V2CrB2 (space group P4/mbm)
functional: r²SCAN
number of electrons in occupied 3d states per V atom: 3.9
occupied V 3d band center relative to the Fermi level: -2.67 eV
number of electrons in occupied 3d states per Cr atom: 5.1
occupied Cr 3d band center relative to the Fermi level: -2.31 eV
number of electrons in occupied 2p states per B atom: 2.7
occupied B 2p band center relative to the Fermi level: -4.10 eV

potassium antimonide KSb2 (space group C2/m, no. 12)
functional: r2SCAN+rVV10
number of electrons in occupied 3p states per K atom: 6.0
K 3p-band center vs. VBM (occupied states): -15.06 eV
number of electrons in occupied 5s states per Sb atom: 1.8
Sb 5s-band center vs. VBM (occupied states): -9.17 eV
number of electrons in occupied 5p states per Sb atom: 3.5
Sb 5p-band center vs. VBM (occupied states): -2.59 eV

AuTc(PO4)2 (space group P-1)
functional: r²SCAN
number of electrons in occupied 2p states per O atom: 5.0
O 2p-band center vs. VBM (occupied states): -4.44 eV

ordered CaRh2Sb0.5As1.5 (space group P-4m2, no. 115)
functional: r²SCAN
number of electrons in occupied 4d states per Rh atom: 8.4
occupied Rh 4d band center relative to the Fermi level: -2.87 eV
number of electrons in occupied 5s states per Sb atom: 1.6
occupied Sb 5s band center relative to the Fermi level: -10.21 eV
number of electrons in occupied 5p states per Sb atom: 3.3
occupied Sb 5p band center relative to the Fermi level: -4.29 eV

Ca8Mg2Rh (space group C2/m)
functional: r²SCAN
number of electrons in occupied 4d states per Rh atom: 9.1
occupied Rh 4d band center relative to the Fermi level: -1.89 eV

CuRuO3F (space group P-1, no. 2)
functional: r2SCAN+U
number of electrons in occupied 3d states per Cu atom: 9.2
Cu 3d-band center vs. VBM (occupied states): -3.90 eV
number of electrons in occupied 4d states per Ru atom: 5.6
Ru 4d-band center vs. VBM (occupied states): -4.18 eV
number of electrons in occupied 2p states per O atom: 4.8
O 2p-band center vs. VBM (occupied states): -3.86 eV

La3RuBi intermetallic (space group Pm, no. 6)
functional: r2SCAN+rVV10
number of electrons in occupied 6s states per Bi atom: 1.6
occupied Bi 6s band center relative to the Fermi level: -10.96 eV
number of electrons in occupied 6p states per Bi atom: 3.7
occupied Bi 6p band center relative to the Fermi level: -2.56 eV

HgAlIO6 (space group P-31c, no. 163)
functional: r²SCAN
number of electrons in occupied 2p states per O atom: 5.0
O 2p-band center vs. VBM (occupied states): -2.79 eV

monoclinic UFeGe
functional: r²SCAN
number of electrons in occupied 4s states per Ge atom: 1.2
occupied Ge 4s band center relative to the Fermi level: -8.91 eV
number of electrons in occupied 4p states per Ge atom: 2.8
occupied Ge 4p band center relative to the Fermi level: -2.92 eV

HfPdGa5 intermetallic (space group P4/mmm, no. 123)
functional: r²SCAN
number of electrons in occupied 4p states per Ga atom: 2.0
occupied Ga 4p band center relative to the Fermi level: -4.33 eV

ScMgZn11 intermetallic (space group C2/m, no. 12)
functional: r²SCAN
number of electrons in occupied 3d states per Sc atom: 2.4
occupied Sc 3d band center relative to the Fermi level: -1.48 eV
number of electrons in occupied 3d states per Zn atom: 10
occupied Zn 3d band center relative to the Fermi level: -7.82 eV

Ti6Fe5Ga intermetallic (space group Immm, no. 71)
functional: r²SCAN
number of electrons in occupied 4p states per Ga atom: 2.8
occupied Ga 4p band center relative to the Fermi level: -2.79 eV